First-principles data

Task: estimate the r2SCAN meta-GGA result for Zr₃Ag₂Al₇ (space group R3̄m).
Answer: number of electrons in occupied 4d states per Zr atom 3.2, centroid of the occupied Zr 4d PDOS (E_F = 0) -2.14 eV, number of electrons in occupied 4d states per Ag atom 9.7, centroid of the occupied Ag 4d PDOS (E_F = 0) -6.69 eV, number of electrons in occupied 3p states per Al atom 2.4 and centroid of the occupied Al 3p PDOS (E_F = 0) -4.18 eV

Task: estimate the r2SCAN+U result for CuNiGaF₆ (space group P3̄1c).
Answer: magnetic moment 0.00 Bohr magnetons per atom

Task: estimate the r2SCAN+rVV10 result for ordered La₂PTe₀.₅S₀.₅ (space group P2/m).
Answer: B_0 74 GPa

Q: What does r2SCAN meta-GGA give for CsInO₂ (space group I4̄2d)?
A: The average Cs Bader charge is 0.83 e, the average In Bader charge is 1.82 e and the average O Bader charge is -1.33 e.

Q: What does r2SCAN meta-GGA give for MgNi₂Sn (space group P6₃/mmc)?
A: The Ni 3d partial density of states at the Fermi level per eV per Ni atom is 0.63, the Sn 5s partial density of states at the Fermi level per eV per Sn atom is 0.054 and the Sn 5p partial density of states at the Fermi level per eV per Sn atom is 0.50.

Task: estimate the HSE06 hybrid DFT result for BiGaO₃ (space group R3c).
Answer: computed electronic band gap 4.30 eV

Task: estimate the r2SCAN meta-GGA result for Th₃PuO₈ (space group R3̄m).
Answer: net magnetization 0.27 T

Q: What does HSE06 hybrid DFT give for BaSi₂O₅ (space group Pnma)?
A: The computed smallest valence-to-conduction band separation at the same k-point is 6.78 eV and the computed band gap in the presence of spin-orbit coupling is 6.59 eV.

Q: What does r2SCAN meta-GGA give for Sc2IrSn (space group P4/mmm)?
A: The absorption cross section per unit volume of a small sphere in water from 400 to 700 nm is 12 μm²/μm³ and the absorption cross section per unit volume of a small sphere in water from 700 to 1350 nm is 4.8 μm²/μm³.

Q: What does r2SCAN meta-GGA give for Ti₃Ir₂CuGaAl₂ (space group Amm2)?
A: The average volume per atom is 14.8 Å^3/atom.

Q: What does r2SCAN meta-GGA give for Te₂SO₄F₆ (space group P2₁2₁2₁)?
A: The 11 component of the elastic stiffness tensor in Voigt notation is 17.6 GPa, the 12 component of the elastic stiffness tensor in Voigt notation is 7.1 GPa, the 13 component of the elastic stiffness tensor in Voigt notation is 8.1 GPa, the 22 component of the elastic stiffness tensor in Voigt notation is 26.8 GPa, the 23 component of the elastic stiffness tensor in Voigt notation is 15.3 GPa and the 33 component of the elastic stiffness tensor in Voigt notation is 24.0 GPa.

Q: What does r2SCAN meta-GGA give for MgSn(SO₄)₂ (space group C2/m)?
A: The 44 component of the elastic stiffness tensor in Voigt notation is 45.6 GPa, the 55 component of the elastic stiffness tensor in Voigt notation is 26.3 GPa, the 66 component of the elastic stiffness tensor in Voigt notation is 32.5 GPa, the 15 component of the elastic stiffness tensor in Voigt notation is -14.1 GPa, the 25 component of the elastic stiffness tensor in Voigt notation is -11.8 GPa and the 35 component of the elastic stiffness tensor in Voigt notation is -4.1 GPa.